* amorphous In-Zn oxide (In:Zn = 1:5), Zn atom (neighbours O at 1.98, 2.02, 2.04 and 2.25 Å; H at 1.85 Å; nearest metal In at 3.09 Å; 1.85 Å from the defect) at an O vacancy holding one H (charge -1; as H on metal; the missing O was bonded to 2 In and 1 Zn; nearest metals In at 1.7 Å, Zn at 1.8 Å, In at 2.6 Å, Zn at 2.8 Å and In at 3.0 Å): HSE06 on r2SCAN geometries (remark: such values missed their lab check; a learned potential made the glass; it may ionize in a larger cell; metals trap two of the electrons, and in HSE06 such forms are almost never as stable as charge +1) ⁶⁷Zn C_Q 9.9 MHz, asymmetry parameter of the nuclear quadrupole interaction 0.16
* amorphous Ga-Zn-O with Ga:Zn = 1:5, Zn atom (bonded to 4 O; 3.85 Å from the defect) at an O vacancy (charge 0; the missing O was bonded to 1 Ga and 2 Zn; nearest metals Ga at 1.5 Å, Zn at 1.5 Å, Zn at 1.8 Å, Ga at 3.1 Å and Zn at 3.2 Å): HSE06 on r2SCAN geometries (remark: such values missed their lab check; a learned potential made the glass) ⁶⁷Zn C_Q 24.4 MHz